Relaxed structures from a DFT study of interstitial Ti at the 30° Shockley partial in Ge (Fd-3m)

They can include metastable forms and reference structures, such as a clean host or a free molecule. Learned potentials proposed many of the starting structures, and made any amorphous part.

The defect in the dipole's cell (Ge576Ti, charge +1, net moment 1 μB), relaxed in r2SCAN:
577
Lattice="21.4749 -19.7064 0.976 20.3655 19.7064 -0.8394 0 0 16.0607" pbc="T T T"
Ge 12.516 9.422 -0.339
Ge 28.773 10.246 -0.278
Ge 17.225 6.143 -0.164
Ge 26.491 6.961 -0.179
Ge 19.526 9.416 -0.152
Ge 26.472 9.412 -0.195
Ge 14.851 10.246 -0.226
Ge 14.875 12.721 -0.213
Ge 17.279 3.685 -0.092
Ge 24.238 3.685 -0.066
Ge 24.186 6.138 -0.13
Ge 19.546 6.958 -0.133
Ge 21.846 10.233 -0.145
Ge 21.855 12.691 -0.119
Ge 17.219 13.518 -0.134
Ge 24.17 13.511 -0.144
Ge 17.279 15.979 -0.063
Ge 24.208 15.968 -0.08
Ge 21.937 2.858 -0.047
Ge 19.621 16.807 -0.032
Ge 19.747 -0.418 0.088
Ge 15.2 0.403 0.075
Ge 22.047 0.403 0.068
Ge 19.889 -2.873 0.196
Ge 12.936 -0.432 0.155
Ge 12.971 -2.903 0.288
Ge 26.875 -2.874 0.284
Ge 29.33 -6.957 0.433
Ge 10.749 -6.304 0.462
Ge 31.666 -6.104 0.534
Ge 10.742 -3.898 0.46
Ge 31.677 -3.611 0.489
Ge 8.412 -7.027 0.583
Ge 6.144 -2.897 0.7
Ge 34.04 -2.815 0.858
Ge 6.21 -0.411 0.872
Ge 3.956 0.427 0.966
Ge 41.291 -0.427 1.092
Ge 39.004 0.417 1.144
Ge 4.237 2.885 1.199
Ge 34.276 -0.358 1.276
Ge 6.606 3.684 1.281
Ge 6.651 6.152 1.369
Ge 34.565 3.767 1.487
Ge 34.589 6.206 1.542
Ge 8.999 6.936 1.581
Ge 11.349 10.263 1.642
Ge 32.255 3.021 1.743
Ge 13.714 6.135 1.747
Ge 29.93 7.062 1.727
Ge 29.933 9.487 1.723
Ge 9.601 -0.655 1.794
Ge 11.437 2.808 1.754
Ge 13.757 3.669 1.833
Ge 27.655 6.165 1.825
Ge 16.041 6.96 1.825
Ge 16.03 9.424 1.796
Ge 25.313 10.228 1.823
Ge 25.314 12.677 1.845
Ge 18.456 2.862 1.942
Ge 25.401 2.869 1.949
Ge 20.767 3.681 1.949
Ge 27.69 3.71 1.888
Ge 20.711 6.137 1.886
Ge 23.023 6.956 1.878
Ge 23.002 9.41 1.86
Ge 18.36 10.235 1.851
Ge 18.378 12.697 1.875
Ge 20.704 13.515 1.897
Ge 30.084 -0.395 2.038
Ge 20.758 15.973 1.966
Ge 23.08 16.804 1.951
Ge 16.288 -0.42 2.136
Ge 23.218 -0.423 2.086
Ge 11.751 0.381 2.135
Ge 18.587 0.408 2.095
Ge 25.501 0.414 2.067
Ge 18.775 -16.82 2.19
Ge 21.096 -15.988 2.168
Ge 21.143 -13.529 2.246
Ge 21.063 -3.695 2.215
Ge 16.423 -2.876 2.228
Ge 23.374 -2.876 2.223
Ge 16.529 -12.686 2.305
Ge 23.468 -12.711 2.264
Ge 16.527 -10.236 2.334
Ge 23.482 -10.25 2.297
Ge 18.838 -9.42 2.294
Ge 25.811 -9.437 2.346
Ge 18.812 -6.967 2.282
Ge 25.797 -6.974 2.327
Ge 14.175 -6.162 2.349
Ge 21.124 -6.15 2.272
Ge 14.13 -3.709 2.294
Ge 28.081 -3.687 2.33
Ge 32.244 0.646 2.327
Ge 28.126 -6.153 2.409
Ge 9.583 -3.012 2.434
Ge 30.4 -2.824 2.407
Ge 30.495 -10.284 2.513
Ge 11.895 -9.451 2.465
Ge 11.883 -7.015 2.485
Ge 32.848 -6.958 2.573
Ge 7.256 -6.22 2.612
Ge 7.278 -3.781 2.654
Ge 35.194 -6.162 2.767
Ge 35.243 -3.694 2.84
Ge 7.578 0.371 2.802
Ge 37.614 -2.897 2.932
Ge 2.844 -0.43 2.963
Ge 0.565 0.416 3.013
Ge 37.905 -0.439 3.148
Ge 35.65 0.4 3.209
Ge 7.802 2.819 3.271
Ge 35.704 2.881 3.436
Ge 10.178 6.076 3.625
Ge 33.431 7.015 3.568
Ge 10.174 3.58 3.687
Ge 31.098 3.891 3.72
Ge 31.094 6.298 3.713
Ge 12.513 6.933 3.727
Ge 12.518 9.417 3.678
Ge 26.493 6.976 3.836
Ge 26.473 9.426 3.825
Ge 14.855 10.233 3.793
Ge 28.777 10.261 3.755
Ge 14.882 12.703 3.809
Ge 14.951 2.854 3.887
Ge 28.87 2.891 3.879
Ge 17.272 3.681 3.928
Ge 24.239 3.69 3.948
Ge 17.217 6.142 3.854
Ge 24.19 6.144 3.888
Ge 19.541 6.956 3.885
Ge 19.525 9.416 3.864
Ge 21.845 10.234 3.871
Ge 21.86 12.693 3.896
Ge 17.22 13.512 3.887
Ge 24.179 13.513 3.871
Ge 24.226 15.972 3.932
Ge 28.904 0.42 4.018
Ge 21.94 2.862 3.97
Ge 17.28 15.972 3.961
Ge 19.616 16.804 3.989
Ge 19.779 -0.416 4.1
Ge 26.638 -0.418 4.097
Ge 15.078 0.402 4.125
Ge 22.07 0.407 4.084
Ge 22.23 -16.82 4.165
Ge 17.64 -15.979 4.217
Ge 24.568 -15.989 4.192
Ge 17.592 -3.697 4.236
Ge 19.893 -2.871 4.21
Ge 12.77 -0.455 4.234
Ge 17.676 -13.523 4.291
Ge 24.624 -13.528 4.274
Ge 19.991 -12.702 4.263
Ge 26.963 -12.718 4.341
Ge 19.995 -10.244 4.297
Ge 22.315 -9.429 4.301
Ge 15.346 -6.971 4.344
Ge 22.292 -6.971 4.288
Ge 17.651 -6.15 4.29
Ge 24.614 -6.159 4.317
Ge 24.556 -3.701 4.252
Ge 12.973 -2.902 4.311
Ge 26.87 -2.867 4.294
Ge 13.07 -10.261 4.435
Ge 26.988 -10.249 4.367
Ge 15.369 -9.421 4.351
Ge 29.336 -6.954 4.441
Ge 29.327 -9.437 4.49
Ge 10.7 -6.169 4.489
Ge 31.674 -6.099 4.537
Ge 10.685 -3.707 4.494
Ge 31.69 -3.604 4.474
Ge 8.403 -7.005 4.613
Ge 6.187 -2.932 4.71
Ge 34.084 -2.862 4.847
Ge 6.4 -0.463 4.824
Ge 4.097 0.403 4.938
Ge 32.313 0.639 4.905
Ge 41.264 -0.431 5.144
Ge 34.46 -0.425 5.178
Ge 38.993 0.415 5.198
Ge 4.258 2.873 5.205
Ge 6.619 3.675 5.277
Ge 6.659 6.146 5.373
Ge 34.593 3.778 5.467
Ge 34.598 6.214 5.544
Ge 32.302 2.984 5.611
Ge 9.004 6.934 5.591
Ge 29.942 9.462 5.747
Ge 11.348 10.264 5.654
Ge 11.405 2.79 5.785
Ge 13.702 6.123 5.769
Ge 27.657 6.164 5.835
Ge 16.033 6.951 5.845
Ge 29.947 7.028 5.751
Ge 16.027 9.418 5.818
Ge 25.31 10.227 5.843
Ge 30.277 -0.369 5.931
Ge 13.738 3.651 5.855
Ge 27.693 3.711 5.87
Ge 20.713 6.138 5.902
Ge 23.024 6.957 5.894
Ge 23 9.41 5.878
Ge 18.358 10.231 5.869
Ge 18.38 12.693 5.894
Ge 25.307 12.675 5.87
Ge 20.706 13.515 5.913
Ge 18.461 2.864 5.957
Ge 25.406 2.867 5.96
Ge 20.771 3.683 5.966
Ge 20.762 15.974 5.981
Ge 23.088 16.806 5.962
Ge 16.322 -0.422 6.107
Ge 23.218 -0.422 6.117
Ge 18.61 0.41 6.086
Ge 25.506 0.412 6.092
Ge 18.768 -16.818 6.202
Ge 21.09 -15.984 6.187
Ge 21.062 -3.694 6.231
Ge 16.427 -2.877 6.236
Ge 23.373 -2.876 6.237
Ge 21.14 -13.525 6.263
Ge 16.538 -12.682 6.312
Ge 23.466 -12.703 6.281
Ge 16.53 -10.233 6.347
Ge 23.483 -10.242 6.312
Ge 18.841 -9.419 6.31
Ge 18.811 -6.965 6.301
Ge 25.807 -6.964 6.339
Ge 21.124 -6.15 6.289
Ge 14.135 -3.714 6.316
Ge 28.105 -3.668 6.331
Ge 11.576 0.355 6.258
Ge 11.898 -9.461 6.446
Ge 25.815 -9.429 6.362
Ge 11.888 -7.025 6.446
Ge 14.18 -6.167 6.357
Ge 28.14 -6.14 6.417
Ge 30.438 -2.806 6.399
Ge 30.496 -10.286 6.525
Ge 32.843 -6.956 6.585
Ge 7.247 -6.223 6.648
Ge 9.55 -3.001 6.585
Ge 7.255 -3.787 6.711
Ge 35.193 -6.181 6.785
Ge 35.248 -3.718 6.855
Ge 2.897 -0.426 6.935
Ge 7.394 0.41 6.925
Ge 37.604 -2.897 6.951
Ge 0.61 0.414 7.004
Ge 37.822 -0.429 7.181
Ge 35.553 0.448 7.208
Ge 9.531 -0.649 7.258
Ge 7.767 2.843 7.305
Ge 35.684 2.91 7.444
Ge 10.168 6.083 7.645
Ge 33.437 7.017 7.574
Ge 10.155 3.589 7.709
Ge 31.144 3.721 7.682
Ge 31.143 6.176 7.704
Ge 12.506 6.937 7.744
Ge 12.515 9.422 7.694
Ge 26.494 6.966 7.848
Ge 26.473 9.414 7.84
Ge 14.853 10.237 7.814
Ge 28.779 10.237 7.77
Ge 14.878 12.709 7.835
Ge 29.053 0.454 7.932
Ge 14.963 2.852 7.9
Ge 28.866 2.899 7.866
Ge 17.277 3.687 7.941
Ge 17.222 6.145 7.87
Ge 24.189 6.14 7.904
Ge 19.543 6.959 7.901
Ge 19.524 9.417 7.882
Ge 21.843 10.235 7.888
Ge 21.853 12.692 7.915
Ge 17.219 13.516 7.902
Ge 24.168 13.513 7.89
Ge 21.943 2.859 7.988
Ge 24.246 3.686 7.961
Ge 17.279 15.978 7.979
Ge 24.206 15.969 7.954
Ge 19.62 16.807 8.004
Ge 19.751 -0.418 8.127
Ge 26.757 -0.42 8.066
Ge 15.197 0.403 8.108
Ge 22.053 0.404 8.107
Ge 22.237 -16.82 8.175
Ge 17.636 -15.981 8.234
Ge 24.575 -15.992 8.197
Ge 19.89 -2.873 8.227
Ge 12.934 -0.432 8.187
Ge 17.672 -13.523 8.304
Ge 24.628 -13.531 8.282
Ge 19.989 -12.703 8.28
Ge 19.997 -10.245 8.312
Ge 22.317 -9.427 8.317
Ge 22.298 -6.968 8.302
Ge 24.622 -6.154 8.329
Ge 17.642 -6.15 8.307
Ge 17.586 -3.694 8.253
Ge 24.566 -3.694 8.261
Ge 12.97 -2.903 8.32
Ge 26.889 -2.872 8.298
Ge 26.969 -12.726 8.351
Ge 26.989 -10.254 8.38
Ge 13.055 -10.243 8.448
Ge 15.365 -9.427 8.366
Ge 15.336 -6.977 8.362
Ge 29.327 -9.44 8.502
Ge 29.333 -6.956 8.453
Ge 10.748 -6.304 8.494
Ge 10.741 -3.898 8.492
Ge 31.676 -3.605 8.484
Ge 8.415 -7.033 8.627
Ge 31.671 -6.103 8.554
Ge 6.142 -2.894 8.735
Ge 34.071 -2.898 8.858
Ge 6.207 -0.409 8.907
Ge 3.952 0.428 9.002
Ge 41.285 -0.427 9.141
Ge 34.459 -0.467 9.18
Ge 38.993 0.413 9.201
Ge 4.235 2.885 9.231
Ge 6.605 3.685 9.312
Ge 6.649 6.152 9.399
Ge 34.583 3.759 9.501
Ge 34.593 6.202 9.553
Ge 8.998 6.937 9.612
Ge 32.298 2.921 9.675
Ge 29.974 6.974 9.733
Ge 11.346 10.267 9.672
Ge 9.6 -0.655 9.825
Ge 11.435 2.809 9.785
Ge 13.712 6.136 9.779
Ge 27.667 6.162 9.848
Ge 16.028 9.425 9.836
Ge 29.957 9.427 9.751
Ge 13.754 3.67 9.865
Ge 27.713 3.711 9.875
Ge 20.711 6.136 9.917
Ge 16.039 6.96 9.86
Ge 23.023 6.956 9.908
Ge 23.001 9.41 9.892
Ge 18.358 10.236 9.885
Ge 25.313 10.226 9.855
Ge 18.375 12.697 9.912
Ge 25.314 12.676 9.878
Ge 20.701 13.516 9.931
Ge 30.156 -0.427 9.973
Ge 32.436 0.496 10.022
Ge 18.456 2.861 9.973
Ge 25.422 2.866 9.973
Ge 20.768 3.68 9.979
Ge 20.754 15.974 10.002
Ge 23.077 16.805 9.985
Ge 23.262 -0.423 10.108
Ge 18.585 0.406 10.127
Ge 25.57 0.41 10.061
Ge 18.766 -16.819 10.219
Ge 21.09 -15.989 10.2
Ge 21.068 -3.693 10.244
Ge 23.384 -2.877 10.248
Ge 16.286 -0.422 10.168
Ge 11.749 0.382 10.166
Ge 21.14 -13.529 10.277
Ge 16.536 -12.691 10.331
Ge 23.467 -12.711 10.294
Ge 23.482 -10.249 10.327
Ge 18.84 -9.422 10.323
Ge 18.814 -6.967 10.311
Ge 21.128 -6.149 10.301
Ge 14.129 -3.713 10.325
Ge 28.088 -3.693 10.343
Ge 16.421 -2.878 10.258
Ge 16.527 -10.24 10.361
Ge 25.812 -9.437 10.375
Ge 25.799 -6.973 10.354
Ge 14.174 -6.168 10.379
Ge 28.131 -6.159 10.434
Ge 30.416 -2.848 10.429
Ge 30.493 -10.283 10.543
Ge 11.901 -9.463 10.489
Ge 11.883 -7.023 10.514
Ge 9.582 -3.011 10.465
Ge 32.84 -6.952 10.605
Ge 7.255 -6.217 10.646
Ge 7.278 -3.779 10.687
Ge 35.187 -6.16 10.811
Ge 7.579 0.374 10.832
Ge 35.228 -3.689 10.897
Ge 37.599 -2.893 10.97
Ge 2.84 -0.429 11.001
Ge 0.559 0.415 11.056
Ge 37.849 -0.43 11.208
Ge 35.574 0.433 11.244
Ge 7.803 2.822 11.302
Ge 35.692 2.905 11.472
Ge 33.463 7.003 11.595
Ge 10.173 3.582 11.718
Ge 31.139 3.799 11.732
Ge 10.177 6.079 11.656
Ge 12.515 9.422 11.71
Ge 31.142 6.247 11.759
Ge 12.511 6.937 11.758
Ge 14.85 10.243 11.83
Ge 28.787 10.239 11.769
Ge 14.95 2.853 11.917
Ge 28.835 2.905 11.906
Ge 17.217 6.139 11.885
Ge 24.195 6.14 11.914
Ge 19.539 6.956 11.915
Ge 26.501 6.966 11.863
Ge 19.524 9.415 11.895
Ge 26.478 9.418 11.852
Ge 21.844 10.234 11.901
Ge 14.872 12.717 11.854
Ge 21.86 12.693 11.926
Ge 17.213 13.517 11.92
Ge 24.179 13.513 11.901
Ge 28.917 0.399 11.995
Ge 21.947 2.859 11.996
Ge 17.271 3.679 11.957
Ge 24.25 3.685 11.972
Ge 17.267 15.978 11.999
Ge 24.227 15.972 11.963
Ge 19.606 16.804 12.023
Ge 26.641 -0.459 12.132
Ge 19.79 -0.418 12.123
Ge 22.088 0.405 12.101
Ti 31.358 1.2 12.137
Ge 22.225 -16.82 12.197
Ge 24.563 -15.989 12.223
Ge 19.896 -2.874 12.239
Ge 15.075 0.4 12.155
Ge 17.639 -15.978 12.255
Ge 17.672 -13.521 12.325
Ge 24.621 -13.529 12.305
Ge 19.99 -12.702 12.295
Ge 19.995 -10.244 12.328
Ge 22.316 -9.429 12.331
Ge 22.294 -6.97 12.318
Ge 17.651 -6.153 12.32
Ge 24.618 -6.162 12.347
Ge 17.593 -3.699 12.266
Ge 24.558 -3.703 12.281
Ge 12.972 -2.904 12.341
Ge 26.89 -2.904 12.327
Ge 12.768 -0.457 12.264
Ge 26.961 -12.72 12.372
Ge 26.985 -10.251 12.398
Ge 15.372 -9.428 12.382
Ge 15.345 -6.977 12.374
Ge 13.069 -10.266 12.464
Ge 29.323 -9.44 12.521
Ge 29.327 -6.958 12.474
Ge 10.701 -6.174 12.517
Ge 10.685 -3.711 12.523
Ge 31.672 -3.613 12.513
Ge 8.408 -7.02 12.633
Ge 31.659 -6.105 12.572
Ge 6.186 -2.927 12.739
Ge 34.022 -2.802 12.871
Ge 6.403 -0.46 12.853
Ge 4.102 0.406 12.967
Ge 34.127 -0.31 13.101
Ge 41.239 -0.431 13.18
Ge 38.958 0.417 13.249
Ge 4.258 2.875 13.234
Ge 6.619 3.677 13.307
Ge 6.659 6.147 13.404
Ge 34.612 3.789 13.534
Ge 34.596 6.226 13.595
Ge 9.004 6.937 13.622
Ge 11.347 10.272 13.687
Ge 11.405 2.791 13.815
Ge 13.702 6.123 13.798
Ge 29.951 7.006 13.782
Ge 16.027 9.417 13.847
Ge 29.946 9.449 13.762
Ge 32.325 3.026 13.875
Ge 13.738 3.651 13.884
Ge 27.696 3.697 13.939
Ge 20.714 6.136 13.928
Ge 27.658 6.153 13.866
Ge 16.033 6.951 13.875
Ge 23.026 6.954 13.92
Ge 23.001 9.408 13.904
Ge 18.358 10.232 13.897
Ge 25.312 10.223 13.869
Ge 18.38 12.693 13.922
Ge 25.309 12.672 13.896
Ge 20.707 13.515 13.941
Ge 18.462 2.861 13.983
Ge 25.403 2.866 13.992
Ge 20.772 3.68 13.991
Ge 20.763 15.974 14.008
Ge 23.088 16.806 13.99
Ge 16.324 -0.423 14.132
Ge 23.223 -0.426 14.137
Ge 30.218 -0.383 14.143
Ge 18.613 0.407 14.107
Ge 25.515 0.413 14.133
Ge 18.76 -16.818 14.243
Ge 21.084 -15.984 14.219
Ge 21.137 -13.526 14.295
Ge 23.463 -12.704 14.312
Ge 23.482 -10.243 14.344
Ge 18.841 -9.419 14.342
Ge 18.811 -6.966 14.332
Ge 21.124 -6.151 14.319
Ge 14.135 -3.716 14.344
Ge 21.063 -3.695 14.261
Ge 16.427 -2.879 14.264
Ge 23.376 -2.88 14.269
Ge 11.577 0.355 14.288
Ge 16.54 -12.682 14.353
Ge 16.529 -10.233 14.382
Ge 25.814 -9.43 14.394
Ge 25.804 -6.964 14.374
Ge 14.18 -6.17 14.386
Ge 28.105 -3.672 14.383
Ge 11.9 -9.467 14.478
Ge 11.887 -7.029 14.474
Ge 28.138 -6.144 14.456
Ge 30.446 -2.831 14.466
Ge 30.495 -10.283 14.557
Ge 32.837 -6.947 14.621
Ge 9.551 -3.001 14.613
Ge 32.399 0.666 14.647
Ge 7.248 -6.224 14.665
Ge 7.256 -3.788 14.734
Ge 35.174 -6.126 14.815
Ge 35.208 -3.642 14.894
Ge 37.586 -2.88 14.983
Ge 2.901 -0.426 14.958
Ge 0.614 0.415 15.024
Ge 7.398 0.411 14.953
Ge 37.748 -0.413 15.22
Ge 9.533 -0.649 15.287
Ge 35.422 0.425 15.253
Ge 7.768 2.844 15.334
Ge 35.677 2.889 15.512
Ge 33.429 7.028 15.627
Ge 10.157 3.589 15.739
Ge 10.169 6.083 15.675
Ge 31.094 3.833 15.828
Ge 31.109 6.26 15.79
Ge 12.507 6.938 15.773
Ge 14.965 2.851 15.928
Ge 28.85 2.892 15.946
Ge 28.946 0.433 16.064
Ge 22.238 -16.82 16.204
Ge 24.576 -15.992 16.226
Ge 26.675 -0.423 16.151
Ge 17.627 -15.986 16.276
Ge 17.669 -13.528 16.345
Ge 24.628 -13.531 16.312
Ge 19.986 -12.705 16.313
Ge 19.995 -10.247 16.344
Ge 22.315 -9.429 16.349
Ge 22.294 -6.971 16.334
Ge 17.642 -6.148 16.338
Ge 17.586 -3.693 16.283
Ge 24.558 -3.7 16.298
Ge 26.968 -12.727 16.382
Ge 26.988 -10.255 16.412
Ge 15.365 -9.422 16.4
Ge 15.336 -6.973 16.393
Ge 24.616 -6.158 16.364
Ge 13.054 -10.235 16.487
Ge 29.325 -9.441 16.536
